Simulation summary

Calculations on the Mn<sub>Al</sub> defect in Al<sub>7</sub>N<sub>8</sub>Sc [Cm] (ordered-alloy cell, site 2a, N coordination number 4, mean interatomic distance to these N atoms 1.91 Å) with r2SCAN with HSE06 band edges (remark: less sure for a partly filled d or f shell; the host's gap may be too narrow; this method missed its lab check) yield a charge-state transition level (+2/+1) referenced to the VBM of 1.19 eV, a charge-state transition level (+2/+1) under the CBM of 4.16 eV, a charge-state transition level (+1/0) referenced to the VBM of 1.95 eV, a charge-state transition level (+1/0) under the CBM of 3.40 eV, a charge-state transition level (0/−1) referenced to the VBM of 2.50 eV and a charge-state transition level (0/−1) under the CBM of 2.85 eV.

With r2SCAN+rVV10, we obtain for the etch step (*Ge)GeF3 + Cl2(g) → *GeCl + GeClF3(g) (Cl2 breaking the last Ge-Ge back bond; once the site has reacted with 2 F2) on Ge(110) terminated with one F per outermost Ge atom (1.36 nm² supercell) a Ge-Cl distance of the newly formed bond in the product of 2.21 angstrom.

Calculations on the reaction Si-H + HBr → Si-Br + H2 of one molecule with one Si-H bond in amorphous SiCN:H dielectric whose H atomic fraction is 21% (represented by Si<sub>46</sub>N<sub>32</sub>C<sub>26</sub>H<sub>28</sub>) (at one 1.49 Å bond picked for a low transition state, with the attacked Si bonded to 1 H and 3 C, and the leaving H to 1 Si, in the product) with r2SCAN+rVV10 (remark: the glass is a bond-switching model) yield a r(Si_attacked–Br_molecule) of 2.30 angstrom.

With PBEsol ΔSCF on HSE06 geometries, we obtain for an O atom (bonded to 4 Al at 1.79 to 2.08 Å; 2.5 Å from the defect's centre; 2.9 Å into the amorphous Al2O3 from the interface) at an O vacancy (charge +2; 3.5 Å into the amorphous Al2O3 from the interface) in a stack of Al<sub>2</sub>O<sub>3</sub> on (001)-oriented Ge (remark: atoms' shifts narrowly missed their lab check; one small model of the interface; includes a wider rearrangement of the stack) an O 1s core-level shift relative to the same atom in the defect-free structure of 2.24 eV, an initial-state term of ΔE<sub>B</sub>(O 1s) relative to the same atom in the defect-free model of 2.46 eV and an O 1s chemical shift due to final-state effects, relative to the same atom in the defect-free system of -0.22 eV.

Calculations on polar orthorhombic (Pca21) HfO<sub>2</sub> with Sc on 6.25% of the cation sites and V on 6.25% of the cation sites (fully relaxed, single Hf<sub>28</sub>Sc<sub>2</sub>V<sub>2</sub>O<sub>64</sub> SQS) with r2SCAN+rVV10 (remark: not checked against measurements; uncertain, as one strain is very soft) yield a Hill bulk modulus, B<sub>H</sub> of 158 GPa and a shear modulus (Voigt–Reuss–Hill average) of 98 GPa.

With r²SCAN, we obtain for Au_i in amorphous Ru<sub>46</sub>W<sub>28</sub>N<sub>26</sub> (inserted into the largest voids, then relaxed, average over sites) (remark: a learned potential made the glass) a Bader charge of Au at the saddle point of the lowest-barrier hop of -0.42 e, a Bader volume of Au at the transition state of the easiest hop of 19.2 Å³, a local magnetic moment of Au at the transition state of the lowest-barrier jump of 0 μB and a distance from Au to its nearest atom at the easiest hop's saddle of 2.50 angstrom.

Calculations on the band of the bend of OH bonded to Si (mixed with the motion of the slab's own bonds; one mode per cell) at the reacting site before the step O-HfCl3* + H2 → O-HfHCl2* + HCl (earlier: HfCl4 binds at O-H and loses Cl as HCl) on OH-terminated α-cristobalite SiO<sub>2</sub>(101) with 4.9 single Si-OH groups per nm² (1.6 nm² surface cell) with r2SCAN+rVV10 (remark: such values missed their lab check in r2SCAN+rVV10; less sure, as it couples to atoms that were held) yield a harmonic normal-mode frequency of 859 1/cm.

Calculations on the (Ge<sub>La</sub> + Al<sub>La</sub>) complex in hexagonal La<sub>2</sub>O<sub>3</sub> (defect charge 0, electron spin 1/2, point symmetry ~C1) with PBEsol on HSE06 geometries (remark: this charge is never the stable one) yield a summed spin population Σρ(Al) of 0.01 electrons, a summed spin population Σρ(Ge) of 0.45 electrons, a summed spin population Σρ(La) of 0.06 electrons and a summed spin population Σρ(O) of 0.49 electrons.

With r2SCAN on HSE06 geometries, we obtain for the (H<sub>i</sub> + V<sub>P</sub>) complex in GaP (charge +1, spin 1/2, about Cs symmetry, nucleus: P with 4 Ga at 2.34 to 2.36 Å, 2.34 Å from the atom with the most spin) (remark: this charge is never the stable one; the isotropic part lacks core polarization) an isotropic ³¹P hyperfine coupling constant of 113 MHz and a b(³¹P) (A∥ = a + 2b) of 20.4 MHz.

With r2SCAN+rVV10, we obtain for the reaction SiH2Cl2 → SiH2Cl* + Cl* (dissociative adsorption) on bare silicon (100) surface with p(2×2) buckled dimers (cell area 1.18 nm²) an outward dipole moment of the cell at the transition state relative to the unreacted surface of -0.02 e Å, a Hirshfeld charge Q<sub>Hirsh</sub> (reacting Cl, TS) of 0.05 e and an outward dipole moment change of the cell, from the pre-step surface to the adsorbed products of -0.05 e Å.

With PBEsol on HSE06 geometries, we obtain for the (Nb<sub>Zr</sub> + Ge<sub>Zr</sub>) complex in monoclinic O<sub>2</sub>Zr (charge -2, spin 1/2, about C1 symmetry, nucleus: O with 1 Ge at 2.02 Å, 1 Zr at 2.05 Å and 1 Nb at 2.06 Å, 2.06 Å from the atom with the most spin) an a<sub>iso</sub>(¹⁷O) of 4.56 MHz, an electron–nuclear dipolar coupling constant T for ¹⁷O (A∥ = A<sub>iso</sub> + 2T) of -3.18 MHz, an oxygen-17 quadrupole coupling constant (QCC) of 1.97 MHz and an integrated spin magnetization in the atom's Voronoi volume of 0.035 electrons.

Calculations on an O atom (bonded to 3 In and 1 Ga at 1.90 to 2.41 Å) in amorphous In-Ga-Zn oxide (In:Ga:Zn = 10:1:1) (defect-free, quenched sample 6) with r²SCAN (remark: such values missed their lab check; a learned potential made the glass; the sign means little, as η is near 1) yield a ¹⁷O quadrupole coupling C_Q (eQV_zz/h) of 2.34 MHz and an electric field gradient asymmetry parameter of 0.99.

Calculations on polar orthorhombic HfO<sub>2</sub> (space group 29) with cation-site Al at 12.5% and compensating O vacancies on 3.12% of the O sublattice ((001) film, ε<sub>xx</sub> = ε<sub>yy</sub> = -2%, single SQS cell (Hf<sub>28</sub>Al<sub>4</sub>O<sub>62</sub>), lowest unconstrained switching pathway found, 32 f.u. switched) with r2SCAN+rVV10 (remark: not checked against measurements; a more distorted form of the stress-free polar phase is lower) yield an activation barrier for ferroelectric switching of 5.9 meV per formula unit.

Calculations on interstitial H in amorphous In-Ga-Mg oxide (In:Ga:Mg = 1:1:1) (mean over sites) with DD-PBE0 (remark: a learned potential made the glass; not checked against measurements) yield a depth of the (+1/-1) level below the conduction band edge with only the hydride included in charge state -1 of -0.04 eV.

Calculations on Si–O bond cleavage in SiH(OSiH<sub>3</sub>)<sub>2</sub>–OSiH<sub>3</sub> (HSQ cluster model) by HF<sub>2</sub>⁻ in aqueous solution (3 added explicit waters, c(etchant) = 1 mol/L, along the associative path) with PBE0-D3(BJ)/SMD//B3LYP-D4 (remark: this method missed its lab check; the change with temperature is unreliable) yield a decadic logarithm of the Eyring–Polanyi rate per bond in s⁻¹ at 80 °C with etchant at 1 mol dm⁻³ of 2.8.

Calculations on missing oxygen atom in amorphous In-Si oxide with an In-to-Si atomic ratio of 5:1 with DD-PBE0 (remark: a learned potential made the glass; not checked against measurements) yield a std. dev. over sites of the lowest single-hop barrier for the vacancy to move, charge +2 of 0.44 eV.